PBEsol ΔSCF on r2SCAN+rVV10 geometries gives a Cl atom (bonded to Zr, and to Hf of the surface; one of 2 alike) of intact adsorbed ZrCl4 on fluorinated monoclinic HfO2(001) surface with 7.6 bridging F atoms per nm² (coverage 0.95 per nm²) (remark: not checked against measurements; one of several forms of this termination; the surface is metastable, as it has a lower form) a Cl 2p3/2 BE shift (reference: Cl attached to Zr in ZrCl4 vapor) of -1.33 eV. PBEsol ΔSCF on r2SCAN+rVV10 geometries gives a Cl atom (in Cl3Ti; bonded to Ti, and to Si of the surface; one of 2 alike) of reacted TiCl4 (split into Cl3Ti (on Ge and Si) and Cl (on Si)) on (100)-oriented Si0.5Ge0.5 with a bare surface (tilted dimers, p(2×2) superstructure) (coverage 0.82 per nm²) (remark: not checked against measurements; one random arrangement of the alloy; other products may be lower) a Cl 2p3/2 BE shift (reference: Cl attached to Ti in TiCl4 vapor) of -1.56 eV. PBEsol ΔSCF on r2SCAN+rVV10 geometries gives a Cl atom (bonded to 2 Ga of the surface) of reacted Si2Cl6 (split into Cl4Si2 (on Ga and N) and 2 × Cl (on Ga)) on bare GaN (10-10) substrate (coverage 1.01 per nm²) (remark: not checked against measurements; other products may be lower) a Cl 2p3/2 BE shift (reference: Cl attached to Si in Si2Cl6 vapor) of -2.39 eV. r2SCAN ΔSCF on r2SCAN+rVV10 geometries gives a Cl atom (bonded to Si and Co of the surface) of reacted MoOCl4 (split into Cl2MoO (on Co and Si), Cl (on Si) and Cl (on Co and Si)) on clean Si-Co-Si trilayer-terminated CoSi2(111) (coverage 0.91 per nm²) (remark: not checked against measurements; other products may be lower) a Cl 2p3/2 binding energy shift relative to Cl bonded to Mo in gas-phase MoOCl4 (work function of the adsorbate-free surface added) of -1.65 eV, a Cl 2p3/2 BE shift, initial-state part (adsorbate-free surface WF added, reference: Cl bonded to Mo in gas-phase MoOCl4) of 0.66 eV and a Cl 2p3/2 BE shift due to final-state effects, referenced to Cl bound to Mo in MoOCl4 vapor (WF of the adsorbate-free surface added to the BE) of -2.31 eV.